We ran PBE on SrBiO2Br (space group C2/m) and found that its mass density is 6.13 g cm⁻³, its energy above the convex hull of competing phases is 19 meV/atom and its cohesive energy per atom is 4.27 eV/atom.
When Gd4Fe9Co5 (space group R-3m) is calculated with PBE, the mass density is 8.73 g cm⁻³, the energy above the convex hull of competing phases is 3 meV/atom, the cohesive energy per atom is 4.77 eV/atom and the total DOS at the Fermi energy is 0.93 per eV per atom.